Within DD-PBE0 on HSE06 geometries, the hafnium-fluorine pair (Hf_Al–F_O) in theta-Al2O3 (charge -1, spin 1/2, on the O site with 3 Al at a mean 1.83 Å and the Al site with 6 O at a mean 1.93 Å, about C1 symmetry, nucleus: Al with 6 O at 1.85 to 1.98 Å, 3.15 Å from the atom with the most spin) is found to have a ²⁷Al CQ of -1.75 MHz and a net spin within the atom's Voronoi cell of 0.005 electrons.
Within r2SCAN on HSE06 geometries, the sulfur-germanium pair (S_N–Ge_Al) in w-AlN (charge +1, spin 1/2, about Cs symmetry, nucleus: Al with 4 N at 1.88 to 1.90 Å, 4.92 Å from the atom with the most spin, mean of 2 alike) (remark: this charge is never the stable one) is found to have a ²⁷Al CQ of 1.73 MHz and a net spin within the atom's Voronoi cell of 0.005 electrons.